{"formula": "free-standing (100) slab of polar orthorhombic (Pca21) ZrO2 with 6 cation layers", "case": "polar c direction, relaxed lateral lattice parameters, as-cut area basis, both faces bare", "xc": "r2SCAN+rVV10", "remark": "not checked against measurements; the film left that phase as it relaxed, and what it became depends on the search", "higher principal in-plane strain from the bulk's lattice (positive if tensile) [%]": 8.14, "energy gained by relaxing the in-plane lattice [meV per cation]": 122.0}